When Cu6GaSn [P-6m2] is calculated with GGA-PBEsol, the energy of formation is -0.05 eV per atom.

We ran GGA-PBEsol on LiNaNb$_2$O$_6$ [R3] and found that its calculated band gap is 3.13 eV.

We ran LDA on C$_3$Ge$_2$Si$_3$ [P3m1] and found that its density of states within about 0.4 eV of the Fermi level is 0.146 states/eV per atom.

We ran LDA on the AsCuSiZr (100) surface [P4/nmm] (5.5 Å thick layer) and found that its work function is 4.85 eV.

When a neutral O vacancy (site 2 of 2) in Sc2GaAlO6 [R3] (40-atom cell, from the pure elements) is calculated with GGA-PBEsol, the defect formation energy is 5.47 eV.

We ran GGA-PBEsol on a slab model of the (001) surface of O$_2$Sn (thickness ≈ 8 Å, Hf substituted for the outermost Sn) and found that its mean distance to the nearest neighbour is 1.991 Å, its height between the outermost atoms is 6.416 Å and its distance from a replaced site to the nearest atom of the rest of the film is 1.947 Å.

We ran r²SCAN on a slab model of the (001) surface of Sn (thickness ≈ 9 Å, As substituted for the outermost Sn) and found that its work function is 4.34 eV.

When the orthorhombic GeNi (010) surface [Pnma] (5.2 Å thick layer) is calculated with GGA-PBE, the surface energy is 1.36 J/m².

We ran GGA-PBE on the hexagonal O$_3$Y$_2$ (0001) surface [P$\bar{3}$m1] (5.9 Å thick layer) and found that its electron affinity is 2.50 eV. Measurements on O3Y2 (Ia-3) find an electron affinity of 1.84 eV.

We ran GGA-PBE on NbO$_4$Ti [Cmmm] and found that its density of states within about 0.2 eV of the Fermi level is 0.565 states/eV per atom.

When a neutral Ir-site vacancy (VIr) in IrPt [R$\bar{3}$m] (supercell size: 32 atoms) is calculated with GGA-PBEsol, the density of states within about 0.4 eV of the Fermi level is 1.306 states/eV per atom.

We ran GGA-PBE on O$_4$TiV [Cm] and found that its density of states within about 0.4 eV of the Fermi level is 0.290 states/eV per atom, its spin polarisation near the Fermi level is 93.38 %, its largest spin moment on one atom is 0.906 μB and its energy of mixing from VO2 and TiO2 in the C2/m structure is 19.22 meV/atom.

When vanadium on the Sn site in HfS$_4$Sn [P$\bar{3}$m1] (1 out of 4) is calculated with r2SCAN+D3(BJ), the net spin moment of the cell is 1.002 μB and the largest spin moment on one atom is 1.071 μB.

We ran HSE on Fe substituting for In in Al3InN4 [P-43m] (1 in 4) and found that its calculated widest gap near the Fermi level is 3.495 eV, its calculated gap between filled and empty levels is 3.495 eV, its net spin moment of the cell is 5 μB and its largest spin moment on one atom is 3.995 μB.

We ran GGA-PBEsol on Al$_2$As$_4$B$_3$P [Cm] (remark: doubtful: the gap is so narrow that the bands may be inverted) and found that its mean electron mass is 0.36 electron masses.

When a 2D slab of Br$_3$ClMg$_2$ is calculated with GGA-PBEsol, the electron affinity is 3.18 eV.